DFT results

| formula | space group | functional | average Bader volume per Mn atom [Å^3] | average Bader volume per Se atom [Å^3] | average Bader volume per S atom [Å^3] |
|---|---|---|---|---|---|
| monoclinic MnSeS | C2/m, monoclinic | r2SCAN+rVV10 | 9.5 | 26.6 | 24.7 |